GaCuCl4 (P-42c, No. 112)
functional: r2SCAN
E_f: -1.07 eV per atom

Cs8Sb2O9 (C2/m, No. 12)
functional: r2SCAN
E_f: -1.59 eV per atom

BiOI (R-3m), no spin
functional: r²SCAN+rVV10
E_f: -0.97 eV per atom

HfScF7 (P42mc, No. 105)
functional: r2SCAN
E_f: -4.10 eV per atom